Computed values

1. Ge3Mg2PbSe8Sn2 (space group C2/m): PET-OMat-S (machine-learned potential) (remark: doubtful: the cell and its end members may not have kept one structure) ΔE_mix vs. Cmmm MgPb2SnSe4 and Cmmm MgGe2SnSe4 -0.043 meV/atom
2. GeMg2Pb3Se8Sn2 (space group C2/m): GGA-PBEsol ΔE_mix vs. Cmmm MgPb2SnSe4 and Cmmm MgGe2SnSe4 1.774 meV/atom